{"compound": "initially bare Au(111), after adsorbing 10.3 Cl per nm²", "system": "removal of one surface atom as AuCl3(g), 0.87 nm² cell", "method": "r2SCAN+rVV10", "remark": "not checked against measurements; a rebuilt layer, which a real surface needn't reach; an upper bound", "lowest-energy removal cost among the sites examined, any ligands taken off the surface [eV]": 2.23}
{"compound": "silicon (111) surface, initially bare with a (2×2) adatom and rest-atom structure, with 2.6 × 10¹⁴ Cl atoms/cm² adsorbed", "system": "removal of one surface atom as SiCl(g), cell area 1.53 nm²", "method": "rev-vdW-DF2//r2SCAN+rVV10", "remark": "not checked against measurements; a rebuilt layer, which a real surface needn't reach; an upper bound", "lowest-energy removal cost among the sites examined, any ligands taken off the surface [eV]": 4.58}